Calculated properties

crystal; symmetry; theory; result
NiCaO3; No. 186; r2SCAN+U; "distance between the nearest nickel and oxygen atoms 1.84 Å; distance between the nearest calcium and oxygen atoms 2.42 Å"
Cu2IrCl8; P-1; r2SCAN+rVV10; "DOS at EF with SOC 0.40 per eV per atom; cohesive energy with SOC 3.04 eV per atom"
ZnNi2Fe; No. 65; r2SCAN; density of electronic states at εF 0.46 per eV per atom
Y3Al4Si2; P-62m; r2SCAN; ΔHf -0.59 eV per atom
Pb3Sr2O8; No. 12; r2SCAN; VB1–VB2 splitting 0.00 eV
Rh4TmB4; No. 137; r2SCAN; "CIELAB lightness 77; CIE a* 3; b* (CIELAB color) -1; chroma C* 3"
C15 Ni2Ce; -; r2SCAN; "elastic shear modulus 44.1 GPa; Young's modulus (Y) 119 GPa; Poisson ratio 0.35; ρ 9.47 g cm⁻³; K 134 GPa; Ranganathan–Ostoja-Starzewski anisotropy index 0.12"
AuCuMg4La2; No. 38; r2SCAN; ρλ along the worst axis 23.1 ×10⁻¹⁶ Ω m²
Zn2Co3; No. 166; r2SCAN; "saturation magnetisation μ_0M_s 0.32 T; spin polarization ratio at the Fermi level 25 %"
Cs5IBr4; I4/mmm; HSE06; "computed minimum vertical gap between the valence and conduction bands 4.97 eV; computed electronic band gap Eg with SOC included 4.62 eV; computed lowest direct energy gap with spin–orbit effects 4.62 eV"
La4AsPS2; No. 10; r2SCAN+rVV10; "unscreened plasma energy of the conduction electrons 4.17 eV; minimum Drude plasma frequency over polarization directions 4.02 eV; lowest bulk plasmon energy 1.54 eV; energy width of the transparent range above the plasmon 0.49 eV; solar absorptance of an opaque sample 56 %; T_lum (film thickness 10 nm) 70 %"
CoSb2O4; No. 84; r2SCAN+U; magnetic moment per atom 0.00 μB/atom